First-principles data

B3 AlAs, +0.5% (001) biaxial strain by GLLB-SC (remark: doubtful: the result may have an error that comes from the set-up or the analysis) -> m$_e$* 0.34 m_e [experiment: unstrained AlAs (F-43m): electron mass 0.71 m_e (low temperature)]
ordered Cd$_{0.5}$Zn$_{0.5}$Al$_2$O$_4$ [F$\bar{4}$3m, no. 216], P = 20 GPa by WC -> m$_e$* 0.37 m_e
CdMnCl$_4$, two-dimensional crystal, uniaxial ΔL/L$_0$ = +2% along the in-plane direction orthogonal to a shortest lattice vector by DFT (PBEsol) -> m$_e$* 0.94 m_e
PbLa$_2$ZrO$_6$ [P2$_1$/c, no. 14] by DFT (PBE) -> m$_e$* 0.72 m_e
SiPCl [P1], +0.8% uniaxial strain along [001] by r²SCAN+D3(BJ) (remark: doubtful) -> m$_e$* 0.84 m_e
ordered W$_{0.5}$Mo$_{0.5}$O$_2$ [P$\bar{3}$m1, no. 164] by DFT-LDA -> m$_e$* 0.63 m_e
Na$_2$CoGaO$_4$ [P$\bar{3}$m1, no. 164] by DFT (PBEsol) -> m$_e$* 1.94 m_e
Se$_5$S [P1, no. 1], uniaxially strained by +1% along [001] by DFT-LDA -> m$_e$* 0.09 m_e
TiSn$_2$S$_6$ [P$\bar{3}$m1, no. 164] by optB88-vdW (remark: doubtful) -> m$_e$* 1.02 m_e
LiAsF6 [R-3] by DFT (PBE) -> m$_e$* 0.99 m_e
AuCu$_3$O$_2$ [R$\bar{3}$m, no. 166], P = 2.5 GPa by PBE+D3(BJ) (remark: doubtful: it relaxed to a cell whose proportions differ from the given one's by over 8%) -> m$_e$* 1.24 m_e
ordered Ge$_{0.75}$Si$_{0.25}$O$_2$ [P2/m, no. 10], biaxially strained by +2% in the (100) plane, cell otherwise fixed by PW91 -> m$_e$* 0.22 m_e
ordered MoSe$_{1.5}$Te$_{0.5}$ [Pmm2, no. 25], -2.25% (010) biaxial strain by PBE+D3(BJ) (remark: doubtful) -> m$_e$* 0.68 m_e
ordered InGa$_{0.5}$Al$_{0.5}$O$_3$ [R3, no. 146] by DFT (PBE) -> m$_e$* 0.21 m_e
ZnSnF$_6$ [Pm, no. 6], -1% (100) biaxial strain by r²SCAN+D3(BJ)-ATM -> m$_e$* 0.49 m_e
CsTlTiH$_6$ [P3m1, no. 156] by DFT (PBE) (remark: doubtful) -> m$_e$* 3.05 m_e
WMoS4 [P-6m2], -2% uniaxial strain along [11-20] by PBE+D3(BJ) (remark: doubtful) -> m$_e$* 0.53 m_e
In2GaAlN4 [P3m1], +0.5% biaxial strain in the (0001) plane by DFT (PBE) -> m$_e$* 0.10 m_e
WGeO$_4$ [Pnna, no. 52], biaxially strained by +1% in the (010) plane, cell otherwise fixed by DFT (PBE) -> m$_e$* 1.78 m_e
W$_2$MoO$_9$ [Cmmm, no. 65] by WC (remark: doubtful: the gap is so narrow that the bands may be inverted) -> m$_e$* 0.22 m_e
In2GaP2As [Imm2] by mBJ -> m$_e$* 0.11 m_e
RbInTi$_2$O$_6$ [I$\bar{4}$2m, no. 121], P = 4 GPa by PW91 -> m$_e$* 0.46 m_e
PbHgSe$_2$, two-dimensional crystal, biaxially strained in plane by -1.5% by GLLB-SC -> m$_e$* 0.10 m_e
SnPtS$_4$ [C2/m, no. 12], biaxially strained by +3% in the (001) plane, cell otherwise fixed by GLLB-SC -> m$_e$* 0.47 m_e
ordered GeS$_{0.5}$Te$_{0.5}$ [Cm, no. 8], +1% (001) biaxial strain by DFT (PBEsol) -> m$_e$* 0.14 m_e
ordered CdZr$_{0.5}$Ti$_{0.5}$O$_2$S [I4mm, no. 107] by r2SCAN meta-GGA -> m$_e$* 0.38 m_e
InAlP2 [P-4m2] by WC -> m$_e$* 0.21 m_e
ordered Mg$_{0.25}$Zn$_{0.75}$O [Amm2, no. 38], -3.6% (010) biaxial strain by DFT (PBEsol) -> m$_e$* 0.22 m_e
ordered RbTa$_{0.5}$Nb$_{0.5}$O$_3$ [Pm, no. 6], using the K$_2$TaNbO$_6$ cell parameters by BLYP -> m$_e$* 0.44 m_e
ordered Ga$_{0.8}$Al$_{0.2}$P$_{0.8}$As$_{0.2}$ [Imm2, no. 44], biaxially strained by +1.6% in the (001) plane, cell otherwise fixed by DFT (PBEsol) -> m$_e$* 0.27 m_e
K$_6$AuCuO$_2$ [P$\bar{6}$m2, no. 187] by DFT (PBEsol) (remark: doubtful) -> m$_e$* 0.76 m_e
Zn6SSe5 [R3] by r2SCAN meta-GGA -> m$_e$* 0.14 m_e